First-principles data

[PBE+D3(BJ)] ZnSiCS (R3m, no. 160): average DOS within approximately ±0.2 eV of the Fermi level = 0.225 states/eV per atom, mean Fermi speed = 3.369 10⁵ m/s
[DFT (PBEsol)] TiZrGe2 (Amm2, no. 38), (0 1 0)-oriented surface, film thickness 5.8 Å (remark: doubtful: it includes the strain energy of another functional's geometry): E_surf = 1.75 J m⁻²
[PBE+D3(BJ)] VSn2S6 (C2/m): length of lattice vector a = 12.73 angstrom, b = 3.535 angstrom, c = 8.461 angstrom, ρ = 4.294 g/cm3, avg. NN distance r_NN = 2.466 angstrom, lattice parameter β (conventional cell) = 102.5 deg
[DFT (PBE)] Sn3Ge5 (Pmc21, no. 26), As_Ge (site 4 of 5), x_As = 5%: average DOS within approximately ±0.4 eV of the Fermi level = 0.141 states/eV per atom
[MACE-MPA-0 (machine-learned potential)] Mg2GeSiN4 (P21, no. 4), Sb_Si, on 1 of 4 sublattice sites: ΔE_sub = 4.36 eV
[EAM (force field)] Ni2PtFe3 (C2/m, no. 12): G_VRH = 46.45 GPa, isotropic Young's modulus in the Voigt–Reuss–Hill (VRH) scheme = 127.2 GPa, Hill-averaged Poisson ratio = 0.369, polycrystalline longitudinal elastic wave velocity v_l = 4.408 km s⁻¹, polycrystalline transverse sound velocity = 2.009 km s⁻¹, θ_D^el = 298.3 K
[PET-OMat-S (machine-learned potential)] V2N (I41/amd, no. 141): V/N = 10.9 Å³ per atom
[DFT (r2SCAN)] NiPtMnFe3 (P4mm, no. 99), (1 1 0)-oriented surface, film thickness 5.4 Å: average DOS within approximately ±0.2 eV of the Fermi level = 0.712 states/eV per atom, spin polarization ratio near the Fermi energy = -60.63 %, largest on-site spin moment = 3.935 μB